Calculated properties

ωB97M-V/SMD//B3LYP-D4 predicts that the aqueous cleavage of the Si-O bond of Si(OH)2-O in the ring Si(OH)2O(SiH2O)4 (a cluster model of SiO2) by F⁻ with NH4⁺ (associative route in 1 M pre-associated etchant with 3 extra explicit solvent waters) (remark: this method missed its lab check) has a ΔG(separated reactants → reactant complex) at 25 °C of 3.8 kJ mol⁻¹, a Gibbs energy of activation Δ‡G for TS1 measured from the isolated reactants (formation of the Si-F bond, 25 °C) of 32.8 kJ mol⁻¹, a ΔG(INT) vs. separated reactants (adduct, 25 °C) of 13.5 kJ mol⁻¹, a ΔG of TS2 vs. separated reactants (Si–O cleavage, 25 °C) of 54.6 kJ mol⁻¹ and a ΔG(separated reactants → product complex) at 25 °C of 26.9 kJ mol⁻¹. r2SCAN-D4/SMD//B3LYP-D4 predicts that the aqueous cleavage of the Ti-N bond of Ti(NH2)3-NHTi(NH2)3 (a cluster model of a nitrogen-rich nitride of Ti) by acid hydrolysis with H3O⁺ (3 further explicit waters, etchant at 1 mol/L, hydrolysis) (remark: this method missed its lab check; includes the metal's uptake of water; the metal may hold too few waters; forms with a further bridge, which can be much lower, were left out) has a ΔG(separated reactants → reactant complex) at 25 °C of -500.1 kJ mol⁻¹, an activation free energy ΔG‡ for breaking the Ti-N bond at 25 °C (referenced to infinitely separated reactants) of -462.4 kJ mol⁻¹ and a ΔG(separated reactants → product complex) at 25 °C of -508.0 kJ mol⁻¹. ωB97M-V/C-PCM//B3LYP-D4 predicts that the cleavage of the Si–N bond in the silicon nitride model cluster Si(NHSiH3)(OH)2-NHSiH3 by aqueous OH⁻ in the presence of N(CH3)4⁺ (associative route in 1 M pre-associated etchant with 3 extra explicit solvent waters) (remark: this method missed its lab check) has a ΔG(separated reactants → reactant complex) at 25 °C of -20.1 kJ mol⁻¹, a Gibbs energy of activation Δ‡G for TS1 measured from the isolated reactants (formation of the Si-O bond, 25 °C) of 29.3 kJ mol⁻¹, a Gibbs free energy of the first intermediate (adduct) relative to the separated reactants at 25 °C of 0.0 kJ mol⁻¹, a relative Gibbs energy of TS2 (hydrogen transfer, 25 °C, separated reactants as zero) of 38.8 kJ mol⁻¹, a G(INT2, adduct) − G(separated reactants) at 25 °C of 37.0 kJ mol⁻¹ and a ΔG(separated reactants → product complex) at 25 °C of -39.7 kJ mol⁻¹. r2SCAN-D4/SMD//B3LYP-D4 predicts that the cleavage of the Zr–O bond by aqueous F⁻ in the Zr(OH)F2-OZr(OH)3 cluster model of ZrO2 (3 additional explicit waters, etchant concentration 1 mol/L, via initial coordination of the entering group to the metal) (remark: this method missed its lab check; includes the metal's uptake of water; the metal may hold too few waters; forms with a further bridge, which can be much lower, were left out) has a ΔG(separated reactants → reactant complex) at 25 °C of -68.6 kJ mol⁻¹, a ΔG at 25 °C from the separated reactants to the first transition state (Zr–F bond formation with hydrogen transfer) of -50.6 kJ mol⁻¹, a relative Gibbs energy of intermediate 1 (bond intact, new group other than H2O on the metal center, 25 °C, separated reactants = 0) of -116.2 kJ mol⁻¹, a relative Gibbs energy of TS2 (hydrogen transfer, 25 °C, separated reactants as zero) of -77.7 kJ mol⁻¹, a ΔG(separated reactants → Int2) at 25 °C, with the bond still intact and a new ligand other than water on the metal of -128.6 kJ mol⁻¹ and a relative Gibbs energy of TS3 (Zr-O scission, 25 °C, separated reactants = 0) of -68.9 kJ mol⁻¹. ωB97M-V/C-PCM//B3LYP-D4 predicts that the aqueous cleavage of the Zr-O bond of Zr(OH)3-OZr(OH)3 (a cluster model of ZrO2) by acid hydrolysis with H3O⁺ (2 further explicit waters, etchant at 1 mol/L, hydrolysis) (remark: this method missed its lab check; includes the metal's uptake of water; the metal may hold too few waters; forms with a further bridge, which can be much lower, were left out) has a ΔG(separated reactants → reactant complex) at 25 °C of -132.7 kJ mol⁻¹, an activation free energy ΔG‡ for breaking the Zr-O bond at 25 °C (referenced to infinitely separated reactants) of -72.8 kJ mol⁻¹ and a ΔG(separated reactants → product complex) at 25 °C of -79.5 kJ mol⁻¹. r2SCAN-D4/SMD//B3LYP-D4 predicts that Si-O scission of Si(CF3)(OH)2-OSiH3 by H2O in pure water, modelling a low-k film or a silane-derived monolayer (3 additional explicit water molecules, pure water, associative mechanism) (remark: this method missed its lab check) has a ΔG(separated reactants → reactant complex) at 25 °C of -2.8 kJ mol⁻¹, a Gibbs energy of activation Δ‡G for TS1 measured from the isolated reactants (formation of the Si-O bond, 25 °C) of 22.3 kJ mol⁻¹, a Gibbs free energy of the first intermediate (adduct) relative to the separated reactants at 25 °C of 16.3 kJ mol⁻¹, a G(INT2, adduct) − G(separated reactants) at 25 °C of 29.9 kJ mol⁻¹, a G_rel of the 3rd intermediate (adduct, T = 25 °C, zero at isolated reactants) of 32.7 kJ mol⁻¹ and a ΔG(TS4) vs. separated reactants (Si–O cleavage, 25 °C) of 38.8 kJ mol⁻¹. r2SCAN-D4/SMD//B3LYP-D4 gives Ge-H bond cleavage in GeH(SiH3)2-H, a SiGe cluster model, by aqueous HF with H3O⁺ (3 extra explicit H2O, [preassociated etchant] = 1 M, direct route, no adduct) (remark: this method missed its lab check) a ΔG(separated reactants → reactant complex) at 25 °C of 35.8 kJ mol⁻¹, a Gibbs energy of the activated complex minus that of the isolated reactants at 25 °C (Ge–F formation and Ge–H rupture with 3-fold hydrogen transfer) of 125.5 kJ mol⁻¹ and a ΔG(separated reactants → product complex) at 25 °C of 24.0 kJ mol⁻¹. r2SCAN-D4/SMD//B3LYP-D4 gives the aqueous cleavage of the Ti-O bond of Ti(OH)3-OTi(OH)3 (a cluster model of TiO2) by HF2⁻ (4 further explicit waters, etchant at 1 mol/L, a path on which the metal first binds the new group) (remark: this method missed its lab check; includes the metal's uptake of water; the metal may hold too few waters; forms with a further bridge, which can be much lower, were left out) a ΔG(separated reactants → reactant complex) at 25 °C of -7.7 kJ mol⁻¹, a Gibbs energy of activation Δ‡G for TS1 measured from the isolated reactants (formation of the Ti-F bond, 25 °C) of -15.7 kJ mol⁻¹, a relative Gibbs energy of intermediate 1 (bond intact, new group other than H2O on the metal center, 25 °C, separated reactants = 0) of -47.5 kJ mol⁻¹, a ΔG‡(TS2) with respect to the separated reactants for Ti–F bond formation at 25 °C of -18.8 kJ mol⁻¹, a ΔG(separated reactants → Int2) at 25 °C, with the bond still intact and a new ligand other than water on the metal of -62.5 kJ mol⁻¹ and a relative Gibbs energy of TS3 (Ti-O scission, 25 °C, separated reactants = 0) of -18.1 kJ mol⁻¹.